DFT results

formula	symmetry	case	functional	remark	result
zinc-blende silicon carbide	-	beryllium replacing carbon (Be(C)), q = +4, Be displaced from the lattice site on relaxation, similar to a vacancy–interstitial complex	DFT (PBEsol)	from a small supercell, whose images affect the defect strongly	minimum principal value of the onsite force-constant tensor Φii of the beryllium atom 8.9 eV/Å²; Be self-force constant in the principal direction of intermediate stiffness 12.7 eV/Å²; on-site force constant of Be along the stiffest direction 12.7 eV/Å²
germanium	-	substitutional beryllium dopant (Be(Ge)), net charge -2 e	DFT (r2SCAN)	-	diagonal element of the isotropic on-site force-constant matrix of Be 8.5 eV/Å²
indium gallium zinc oxide	R3m, no. 160	beryllium replacing gallium (Be(Ga)), ordered model, q = -1	DFT (PBEsol)	its small supercell probably lowers the symmetry	minimum principal value of the onsite force-constant tensor Φii of the beryllium atom 9.5 eV/Å²; Be self-force constant in the principal direction of intermediate stiffness 9.5 eV/Å²; on-site force constant of Be along the stiffest direction 13.3 eV/Å²
zinc-blende InAs	F-43m	Be on In's site, charge -1	DFT (r2SCAN)	the host's gap nearly or wholly closes in this functional	diagonal element of the isotropic on-site force-constant matrix of Be 5.3 eV/Å²
C	Fd-3m	Be on C's site, charge -2	DFT (r2SCAN)	-	diagonal element of the isotropic on-site force-constant matrix of Be 31.7 eV/Å²
aluminum antimonide	-	beryllium replacing aluminum (Be(Al)), net charge -1 e	DFT (PBEsol)	-	diagonal element of the isotropic on-site force-constant matrix of Be 6.1 eV/Å²
zinc-blende ZnSe	F-43m	Be on Zn's site, neutral	DFT (PBEsol)	a lower structure may have been missed; this charge state may not be the stable one	diagonal element of the isotropic on-site force-constant matrix of Be 6.4 eV/Å²
magnesium oxide	-	beryllium replacing magnesium (Be(Mg)), neutral charge state, relaxed off-site Be configuration	hybrid DFT (HSE06)	-	minimum principal value of the onsite force-constant tensor Φii of the beryllium atom 7.9 eV/Å²; Be self-force constant in the principal direction of intermediate stiffness 12.7 eV/Å²; on-site force constant of Be along the stiffest direction 12.7 eV/Å²